HfPd2 (I4/mmm): theory against experiment

### Lattice constant c
| source | value | notes |
|---|---|---|
| r2SCAN | 8.717 Å | calculated |
| PBE | 8.76 Å | calculated |
| PBEsol | 8.616 Å | calculated |
| measured | 8.658 Å | MoSi2 type |

### Lattice constant a
| source | value | notes |
|---|---|---|
| r2SCAN | 3.399 Å | calculated |
| PBEsol | 3.381 Å | calculated |
| PBE | 3.428 Å | calculated |
| measured | 3.4 Å | MoSi2 type |
| measured | 3.399 Å | MoSi2 type |